We ran r2SCAN+DMFT at 600 K with a fixed double counting, paramagnetic on Rh3Fe2Si [P4/nmm] and found that its PM-state E_gap (DMFT) is 0.0 eV, its largest instantaneous local magnetic moment along one axis from DMFT is 2.96 μB and its maximum persistent local magnetic moment along one axis in the paramagnetic state (DMFT) is 2.78 μB.
We ran r2SCAN on Fe6MoTi2 [P-62m] and found that its maximum magnetic moment on an individual atom is 2.63 μB, its magnetisation μ_0M is 1.25 T and its absolute spin polarisation at the Fermi level is 17 %.
When Bi2Sn5Ag3 [Pm] is calculated with r2SCAN+rVV10, the net magnetic moment μ is 0.0 μB/atom.
When Sn4Pb2SrBa2 [Cmmm] is calculated with r2SCAN+rVV10, the modulus of rigidity (G) is 20 GPa and the modulus of elasticity is 51 GPa.
We ran r2SCAN+U on Co3CuO4 [P-4m2] and found that its volume is 12 Å³/atom.
When VIrBe2 [Fm-3m] is calculated with r2SCAN, the net magnetic moment μ is 0.0 μB/atom.
When W2HfO6 [Pnnm] is calculated with r2SCAN, the calculated band gap is 0.9 eV.
When the (111) surface of KBaNbMoO6 [Fddd] is calculated with r2SCAN, the surface energy σ is 1.3 J m⁻².
We ran r2SCAN+U on Mo2SnO8 [C2/m] (without spin polarization) and found that its formation energy from the elements is -1.9 eV/atom.
When Ru4FeTa3 [Pbam] is calculated with r2SCAN, the incompressibility is 247 GPa.
We ran r2SCAN+U on NiCu3O4 [P-1] and found that its maximum magnetic moment on an individual atom is 1.64 μB, its magnetisation μ_0M is 0.05 T and its ferromagnetic stabilization energy relative to the lowest competing magnetic order is -33 meV per magnetic atom.
We ran r2SCAN on RuTa [P2/m] and found that its calculated band gap is 0.0 eV.
When YInN2 [R-3m] is calculated with r2SCAN, the formation energy from the elements is -0.9 eV/atom.
When Cr2AsP [P21/m] (no spin) is calculated with r2SCAN, the formation energy from the elements is -0.2 eV/atom.
When GaMn8Ti7 [R3m] is calculated with r2SCAN, the calculated band gap is 0.0 eV.
When Sc2Cd2O5 [C2/m] is calculated with r2SCAN, the formation energy from the elements is -2.7 eV/atom.
We ran r2SCAN on Zn2Sr2SiN4 [P21/c] and found that its formation energy from the elements is -0.8 eV/atom.
We ran r2SCAN+rVV10 on Sc2SiTe5 [P1] and found that its mass density is 5.07 g/cm³, its energy above the convex hull of competing phases is 30 meV atom⁻¹, its cohesive energy of the solid is 4.14 eV/atom and its D(E_F) is 0.07 per eV per atom.
We ran r2SCAN on ordered In0.2Al0.8N(10-2) [P21] and found that its surface energy σ is 2.2 J m⁻².
We ran r2SCAN on CaMgO2 (calcium magnesium oxide) [R-3m] and found that its volume is 11 Å³/atom.
We ran r2SCAN on Sc3N [C2/m] and found that its mass density is 3.38 g/cm³, its energy above the convex hull of competing phases is 82 meV atom⁻¹, its cohesive energy of the solid is 5.24 eV/atom and its D(E_F) is 0.49 per eV per atom.
We ran r2SCAN on In3YO6 [Ia-3] and found that its net magnetic moment μ is 0.0 μB/atom.
When ordered Hf0.5Zr1.5C [Pmn21] is calculated with r2SCAN, the net magnetic moment μ is 0.0 μB/atom.
We ran r2SCAN on HfAlBO5 [P-1] and found that its formation energy from the elements is -3.2 eV/atom.